Calculations on the Hg0.5625Cd0.4375S0.75Se0.25/CdS heterojunction on InP(001) with HSE06 + SOC yield an Ec(second layer) - Ec(first layer) of 0.701 eV, an Ev(first layer) - Ev(second layer) of 0.531 eV, a theoretical energy gap of the first layer of 0.860 eV and a theoretical energy gap of the second layer of 2.09 eV.

With r2SCAN+rVV10, we obtain for Ir (111) grown on BaMg2Sb2 (0001) (remark: this method failed a lab check: work of separation) a work of separation of 2.38 J/m^2.

With r2SCAN+rVV10, we obtain for F-43m InP(111)B on Fm-3m Li2O(111) a work of separation of 0.757 J/m^2, a minimum distance across the interface d_min of 2.19 Å and an interface dipole of 2.88 eV.

Calculations on a film of SrPd5 (10-10) on CaSe (100) with r2SCAN+rVV10 with HSE06 band edges (remark: this method failed a lab check: a barrier's change between two metals on one substrate) yield a Schottky barrier to the conduction band of 1.11 eV and a Schottky barrier to the valence band of 1.74 eV.

With r2SCAN+rVV10, we obtain for BaSe (100) grown on Sr4P2O (001), lattice match 2 a work of separation of 0.464 J/m^2, a minimum distance across the interface d_min of 3.07 Å and an interface dipole of -0.118 eV.

With r2SCAN+rVV10 with HSE06 band edges, we obtain for Cr2O3 (0001) covered by Rb2Se (111) an Ev(film) - Ev(substrate) of 0.910 eV and an Ec(film) - Ec(substrate) of -1.00 eV.

With r2SCAN+rVV10, we obtain for R-3m Bi4Se3(0001) on Fm-3m Cu(100), fit 3 a work of separation of 1.17 J/m^2, a minimum distance across the interface d_min of 2.61 Å and a work function difference (film minus the substrate) of -0.167 eV.

With r2SCAN+rVV10 with HSE06 band edges, we obtain for a film of NbAs (101) on B6P (01-12) (remark: this method failed a lab check: a barrier's change between two metals on one substrate) a Schottky barrier to the conduction band of 1.02 eV and a Schottky barrier to the valence band of 2.18 eV.

Calculations on Fm-3m Cu(110) on F-43m ZrCoBi(110) with r2SCAN+rVV10 (remark: this method failed a lab check: work of separation) yield a work of separation of 2.74 J/m^2.

Calculations on Mo (100) grown on Mo2N (001) with r2SCAN+rVV10 yield a work of separation of 5.98 J/m^2, a minimum distance across the interface d_min of 2.07 Å and a work function difference (film minus the substrate) of 0.384 eV.

With r2SCAN+rVV10, we obtain for BiTi8O7 (010) grown on Au (111) a work of separation of 1.95 J/m^2, a minimum distance across the interface d_min of 2.90 Å and a work function difference (film minus the substrate) of -2.16 eV.

With r2SCAN+rVV10, we obtain for Mg2Sn (110) grown on AlInP2 (100) [zincblende (110)] a work of separation of 1.01 J/m^2, a minimum distance across the interface d_min of 2.56 Å and an interface dipole of -0.408 eV.

With r2SCAN+rVV10 with HSE06 band edges, we obtain for Fm-3m KF(100) on Fm-3m CsF(100) an Ev(film) - Ev(substrate) of -0.429 eV and an Ec(film) - Ec(substrate) of 0.626 eV.

Calculations on a film of Pd (100) on Sr2Nb2O7 (010), lattice match 2 with r2SCAN+rVV10 with HSE06 band edges (remark: this method failed a lab check: a barrier's change between two metals on one substrate) yield a Schottky barrier to the conduction band of 0.235 eV and a Schottky barrier to the valence band of 3.82 eV.

With r2SCAN+rVV10, we obtain for Cu2ZnGeS4 (001) grown on Ca3Ti2O7 (110), lattice match 2 a work of separation of 0.713 J/m^2, a minimum distance across the interface d_min of 1.96 Å and an interface dipole of 0.955 eV.

Calculations on F-43m GaN(100) on Pm-3m RbCaF3(100), fit 2 with r2SCAN+rVV10 with HSE06 band edges yield an Ev(film) - Ev(substrate) of 5.29 eV and an Ec(film) - Ec(substrate) of -0.422 eV.